DFT results

According to PBEsol on HSE06 geometries, the La_Zr defect in monoclinic zirconia (charge +2, spin 3/2, about C1 symmetry, nucleus: Zr with 7 O at 2.01 to 2.35 Å, 7.51 Å from the atom with the most spin) (remark: a lower, rearranged state exists) has a quadrupole coupling eQVzz/h of ⁹¹Zr of -42.8 MHz and a net spin on the atom (in its Voronoi cell) of -0.010 electrons.